Computed values

formula	functional	calculated band-gap energy [eV]	observed
cubic Lu2O3	r2SCANh	5.05	band gap 5.8 eV (cubic)
orthorhombic NaBF4	HSE06+D3	10.49	-